First-principles data

Crystal, Symmetry, Case, Functional, Remark, Result
reaction HCl* + O* → OH* + Cl* on Mo/N-terminated β-Mo2N(001), -, -, harmonic transition-state theory on rev-vdW-DF2, "this method missed its lab check on barriers; no saddle, as the path falls straight to the products", "log10 of the forward rate constant in s⁻¹ (200 °C, per site at unit coverages) 11.1; log10 of the forward rate constant in s⁻¹ (300 °C, per site at unit coverages) 11.2; log10 of the forward rate constant in s⁻¹ (400 °C, per site at unit coverages) 11.2; log10 of the backward rate constant in s⁻¹ (300 °C, per site at unit coverages) -1.0"
bare (001) surface of C54-TiSi2, -, "Hf atom (bonded to 4 N, and to 2 Si of the surface) of intact adsorbed Hf(NEtMe)4, adsorption density 0.64 nm⁻²", RPBE ΔSCF on r2SCAN+rVV10 geometries, "its lab check passed, but had no case like this; the thin slab distorts; the surface is metastable, as it has a lower form; its calibration, in a metal, may not carry over; less sure for a transition metal in a compound", "core-level Hf 4f7/2 binding energy (from the Fermi level, calibrated to one measured line) 15.53 eV"
pristine α-Al2O3(0001), -, "surface O atom (bonded to 2 Al, and to C of the adsorbate; 0.4 Å above the adsorbate-free surface's top heavy atom) beside intact adsorbed dicobalt hexacarbonyl tert-butylacetylene, adsorption density 0.73 nm⁻²", PBEsol ΔSCF on r2SCAN+rVV10 geometries, "its lab check passed, but had no case like this; a bond of the surface opens", "core-level O 1s binding energy (from the vacuum level of the adsorbate-free surface, calibrated to one measured line) 537.96 eV; core-level O 1s binding-energy shift (relative to the substrate's own line) 2.50 eV"
Sn-doped polar orthorhombic ZrO2 (Pca2₁) with Sn on 6.25% of cation sites, -, "biaxially strained (+2%) (001) film, one Zr30Sn2O64 special quasi-random supercell, monodomain state, direction 1 the long axis and direction 3 the polar axis, with P measured from fluorite", r2SCAN+rVV10, not checked against measurements, elastic constant C11 212 GPa; elastic constant C22 352 GPa; elastic constant C33 341 GPa; elastic constant C23 105 GPa; elastic constant C13 54 GPa; elastic constant C12 58 GPa
the reaction CH2* → CH* + H* on Si-terminated TaSi2(10-12) precovered with 15.7 Si per nm², -, 1.53 nm² cell, harmonic transition-state theory on rev-vdW-DF2, "this method missed its lab check on clean surfaces' barriers; the layer has a lower arrangement that the search missed; the barrier may be too high, as the path starts above the reactants' lowest state; the surface itself rearranges; the layer is metastable; only an estimate, as no saddle converged", log10 of the forward rate constant in s⁻¹ (200 °C) -4.1; log10 of the forward rate constant in s⁻¹ (300 °C) -1.1; log10 of the forward rate constant in s⁻¹ (400 °C) 1.0
V_Ga near the interface of SiO2 on polar GaN surfaces, -, "6.0 Å into GaN from interface 1, Ga-face GaN (0001) / SiO2, 4-fold N coordination", HISS, one site in one model; a metastable level in HSE06; the defect moves or rebonds away from this site; the same calculation in HSE06 missed its lab check, transition level above valence band of GaN (+2/+1) 1.43 eV; transition level above valence band of GaN (+1/0) 0.95 eV
zinc substituting for aluminum near the interface of amorphous Al2O3 on amorphous In3GaZn2O8, -, "0.3 Å deep in the a-Al2O3 layer measured from interface 1, bonded to 4 O", HSE06, one site in one model; the glass itself may hold the carrier; involves a charge at which the stack's own anions bond to each other; this method missed its lab check; includes rebonding, mass-weighted displacement ΔQ between the charge states (+1/0) 6.0 amu^½ Å
4H-carborundum, -, "N in an interstitial position adjacent to a substitutional Ti impurity at the Si site, 4H polytype, charge +2, spin 1/2, on the quasi-cubic site of Si, about Cs symmetry, nucleus: Ti with 5 C at 1.96 to 2.79 Å, 1 N at 2.15 Å and 2 Si at 2.64 Å, part of the defect, 2.15 Å from the atom with the most spin", PBEsol on HSE06 geometries, transition-metal guests' couplings missed their lab check, isotropic ⁴⁷Ti hyperfine coupling a 1.94 MHz; axial ⁴⁷Ti hyperfine coupling b (A∥ = a + 2b) 0.62 MHz
a-InGaZnO (In:Ga:Zn = 4:1:1), -, "O atom (of a hydroxyl; neighbours In at 2.21 Å (which has 5 O), In at 2.39 Å (5 O), In at 2.41 Å (5 O); H at 0.968 Å; 0.97 Å from the defect) at interstitial H (charge -1; as a hydroxyl; nearest metals In at 2.6 Å, In at 2.7 Å, In at 2.7 Å, In at 2.7 Å and In at 2.7 Å)", HSE06 ΔSCF on r2SCAN geometries, "a learned potential made the glass; the structure isn't a minimum in HSE06; it may ionize in a larger cell; metals trap two of the electrons, and in HSE06 such forms are almost never as stable as charge +1; without the cell's charged background, about 0.2 eV higher per unit of positive charge", core-level O 1s binding-energy shift (relative to its element's mean in the defect-free film) 1.29 eV
AlCl3 adsorbed on Al/Ni-terminated NiAl(110) precovered with 8.5 CO per nm², -, 0.94 nm² cell, RPBE//rev-vdW-DF2, "a rough estimate, and no saddle; the path's top lies elsewhere", "energy to press the molecule through the layer, relative to the gas 2.76 eV"
HfO2 (hafnium dioxide), Pca21, "H in an interstitial position adjacent to a substitutional Sc impurity at the Hf site, charge -1, spin 1/2, about C1 symmetry, nucleus: Hf with 7 O at 2.05 to 2.30 Å and 1 H at 2.32 Å, 2.32 Å from the atom with the most spin", HSE06, "hardly checked against measurements for such a metal; this charge is never the stable one; the electron may be partly the host's own; the orbital term is left out, and may be large; the isotropic part lacks core polarization", isotropic ¹⁷⁷Hf hyperfine coupling a -9.97 MHz; axial ¹⁷⁷Hf hyperfine coupling b (A∥ = a + 2b) 2.99 MHz
Ni(CH3C(O)CHC(CH2)O)(acac) adsorbed on Al-terminated Ni2Al3(10-11), -, acac: acetylacetonate, rev-vdW-DF2, this method missed its lab check, "formation energy (against Ni(s), CH4(g), H2O(g) and H2(g)) 5.98 eV"